Calculated properties

[DFT (r2SCAN)] Pb3(SeO3)2I2 (C2/c): electrons per atom (filled shells, I 5p) = 5.4, band centre from the valence band top (filled shells, I 5p) = -0.98 eV, electrons per atom (filled shells, O 2p) = 4.9, band centre from the valence band top (filled shells, O 2p) = -3.05 eV